Task: estimate the HSE06 result for a Ga vacancy with added 2 H near the interface of amorphous SiO2 on amorphous InGaZnO4 (2.6 Å into the amorphous InGaZnO4 from interface 1) (remark: one site in one model; the defect moves or rebonds away from this site; includes a wider rearrangement of the stack; an unsure charge correction; not checked against measurements).
Answer: interstitial-H binding energy (positive if bound) relative to 2 separate H_i 6.0 Å into amorphous InGaZnO4, Fermi energy at the a-InGaZnO4 VBM -0.55 eV